Calculated properties

clean a-InGaZnO4 slab, surface O atom (bonded to 3 Zn, and to Ga of the adsorbate; 1.6 Å below the adsorbate-free surface's top heavy atom) beside intact adsorbed GaEt3, coverage 0.86 per nm²
functional: PBEsol ΔSCF on r2SCAN+rVV10 geometries
remark: its lab check passed, but had no case like this; one small patch, and a learned potential made the glass; partly dissociated, with a bond stretched by over 18%; at best metastable, as a reacted form is lower
O 1s XPS binding energy referred to the vacuum level of the surface before adsorption and calibrated to a single measured peak: 536.51 eV
O 1s binding energy shift relative to the substrate peak: 0.43 eV

α-cristobalite SiO2(101) with 4.9 single silanols per nm², ordered monolayer of the silanetriol C6H8O3Si (O-H* + R-Si(OH)3 → O-Si(OH)2R* + H2O, R = phenyl)
functional: BEEF-vdW on rev-vdW-DF2 geometries
remark: this kind of calculation missed its lab check; the silanes aren't cross-linked; at one density or more, includes a rearrangement of the surface
molecular surface concentration (2.45 or 4.9, whichever has the lower energy per molecule): 2.45 molecules/nm²